Calculated properties

| Formula | System | Functional | Remark | Result |
|---|---|---|---|---|
| amorphous HfO2 with 6.7 OH per nm² | reaction GaCl3 → GaCl2* + Cl* at a full inhibitor layer of (dimethylamino)trimethylsilane (bound by SiMe3(NMe2) + H* → SiC3H9* + C2H7N; 2.5 per nm²), 1.19 nm² cell | HSE06-D3(BJ)//r2SCAN+rVV10 | not checked against measurements; one patch of a glass that a learned potential made | transition-state energy (relative to the separated reactants) -0.76 eV; activation barrier (from the adsorbed state) 1.31 eV; shift of the transition-state energy by the inhibitor (inhibited less uninhibited surface, each at its best site) 1.06 eV; reaction energy (from the separated reactants to the adsorbed products) -0.79 eV |
| bare TiN(100) surface | reaction [C6H6N]* + W(CO)6 → [C6H6N]W(CO)5* + CO at a full inhibitor layer of aniline (bound by aniline → C6H6N* + ½ H2; 4.5 per nm²), A = 1.78 nm² per cell | rev-vdW-DF2//r2SCAN+rVV10 | not checked against measurements; from a constrained structure, not a true saddle | transition-state energy (relative to the separated reactants) 5.45 eV |
| model of the native oxide film on cobalt, wurtzite CoO(0001) with bridging OH at a surface density of 5.7 nm⁻² | reaction Ru(tmm)(CO)3 → C7H5O3Ru* + H* (by C-H scission, and then H2O leaves to the gas; Ru(tmm)(CO)3 = tricarbonyl(trimethylenemethane)ruthenium) at a full inhibitor layer of aniline (bound by aniline + OH* → C6H6N* + H2O; 3.6 per nm²), less one molecule per cell,, A = 1.40 nm² per cell | HSE06-D3(BJ)//r2SCAN+rVV10 | not checked against measurements; an unconfirmed saddle | transition-state energy (relative to the separated reactants) 0.41 eV; activation barrier (from the adsorbed state) 1.15 eV; shift of the transition-state energy by the inhibitor (inhibited less uninhibited surface, each at its best site) 0.14 eV |
| W(110) (clean surface) | reaction Si(OH)(OtBu)3 → Si(OtBu)3* + OH* (Si(OH)(OtBu)3 = tris(tert-butoxy)(hydroxy)silane) at a full inhibitor layer of butanethiol (bound by BuSH → C4H9S* + ½ H2; 6.1 per nm²), A = 1.48 nm² per cell | rev-vdW-DF2//r2SCAN+rVV10 | not checked against measurements; a surface atom is drawn up, over an unknown barrier; from a constrained structure, not a true saddle; its electronic state is in doubt | transition-state energy (relative to the separated reactants) 9.57 eV; activation barrier (from the adsorbed state) 10.12 eV; shift of the transition-state energy by the inhibitor (inhibited less uninhibited surface, each at its best site) 11.08 eV |
| Pt(111) (clean surface) | reaction Ru(tmm)(CO)3 → Ru(tmm)(CO)2* + CO* (Ru(tmm)(CO)3 = tricarbonyl(trimethylenemethane)ruthenium) at a full inhibitor layer of pyridine (bound by pyridine → C5H4N* + ½ H2; 4.2 per nm²), A = 1.67 nm² per cell | rev-vdW-DF2//r2SCAN+rVV10 | not checked against measurements; an unconfirmed saddle | transition-state energy (relative to the separated reactants) 1.56 eV; activation barrier (from the adsorbed state) 1.99 eV; shift of the transition-state energy by the inhibitor (inhibited less uninhibited surface, each at its best site) 4.55 eV |
| amorphous Si3N4 with 4.3×10¹⁴ cm⁻² NH2 and 4.3×10¹⁴ cm⁻² NH | reaction [C9H21NO3Si]H* + Hf(NMe2)4 → [C9H21NO3Si]Hf(NMe2)3* + HNMe2 (Hf(NMe2)4 = tetrakis(dimethylamido)hafnium) at a full inhibitor layer of (3-aminopropyl)triethoxysilane (bound by APTES → SiC9H22NO3* + H*; 1.7 per nm²), A = 1.16 nm² per cell | optB88-vdW//r2SCAN+rVV10 | not checked against measurements; an unconfirmed saddle; its edge-sharing tetrahedra may be unusually reactive; one patch of a glass that a learned potential made; the reference layer relaxed to a lower form; the slab has a lower form | transition-state energy (relative to the separated reactants) -0.34 eV; activation barrier (from the adsorbed state) 0.94 eV |
| bare Co(0001) | reaction C2H5O* + H2 → EtOH + H* at a full inhibitor layer of ethanol (bound by EtOH → C2H5O* + ½ H2; 5.4 per nm²), 1.47 nm² cell | RPBE//r2SCAN+rVV10 | r2SCAN+rVV10 missed its lab check on layers' densities and losses | transition-state energy (relative to the separated reactants) 0.69 eV; reaction energy (from the separated reactants to the adsorbed products) -0.42 eV; reaction energy (from the separated reactants to the separated products) -0.98 eV; desorption energy of the gaseous product -0.55 eV |
| bare Mo(110) | reaction MoF6 → MoF4* + F* + F* at a full inhibitor layer of aniline (bound by aniline → C6H6N* + ½ H2; 2.6 per nm²), less one molecule per cell,, 1.54 nm² cell | rev-vdW-DF2//r2SCAN+rVV10 | not checked against measurements; from a constrained structure, not a true saddle | transition-state energy (relative to the separated reactants) -3.68 eV |